Simulation summary

Formula, Space group, System, Theory, Remark, Result
Cu₇Ge, Fm3̄m, +0.75% shear strain between [110] and [001], DFT-PBEsol, -, DOS within ~0.2 eV of EF 0.277 states/eV per atom; energy difference ΔE with respect to the unstrained lattice 0.189 meV atom⁻¹; shear stress 0.679 GPa
CsAuS2, P4/mbm, -, BEEF-vdW, -, volume per atom 31.3 Å^3/atom
Ti₃AlN, P4/mbm, on the lattice of Ti3GaN, DFT-PBEsol, -, DOS within ~0.4 eV of EF 0.801 states/eV per atom
Ga₄NP₂As, R3m, at 6 GPa, CHGNet 0.3.0 (machine-learned potential), -, lowest zone-center optical phonon frequency (negative if imaginary) 26.34 cm^-1
BiSbGeO₅, Cm, +1.6% uniaxial strain along [001], DFT-HSE06, -, volume per atom 14.9 Å^3/atom
LiZn₂AlO₄, I4̄2m, -, DFT-PBEsol, -, lowest zone-center optical phonon frequency (negative if imaginary) 152.7 cm^-1; mean clamped-ion dielectric constant 3.622; orientationally averaged refractive index in the long-wavelength limit 1.903; birefringence n∥ − n⊥ relative to the optic axis -0.003
BaSrCa₂P₂O, I4mm, -, MS2, -, volume per atom 24.5 Å^3/atom
CoNi, Pm3̄m, -, PET-OMat-S (machine-learned potential), -, formation energy from the elements 0.15 eV atom⁻¹
ScGeSbTe₄, R3m, "+3% biaxial strain in the (0001) plane, other dimensions held", DFT-HSE06, -, theoretical minimum vertical band gap 0.531 eV
LiScS₂, P3̄m1, -, SCAN, -, volume per atom 18.1 Å^3/atom
Ag₂HgGeTe₄, I4̄2m, -, DFT-PBEsol, without LO-TO splitting, highest optical phonon frequency at Γ 215 cm^-1
CaCdZn₂Se₄, Pmm2, -, DD-PBE0, -, theoretical band gap Eg 2.35 eV
Mg₂ZnO₃, C2/c, -, DFT-PBEsol, without LO-TO splitting, highest optical phonon frequency at Γ 542 cm^-1
CoPtF₆, R3̄, -1.6% biaxial strain in the (10-10) plane, DFT-HSE06, doubtful: two programs disagree under PBEsol, theoretical band gap Eg 3.69 eV
Rh₇Pt, Fm3̄m, -, PET-OMAD-S (machine-learned potential), -, volume per atom 13.7 Å^3/atom
LaIr2SiAs, I4mm, -, DFT-PBEsol, -, bulk modulus B0 160 GPa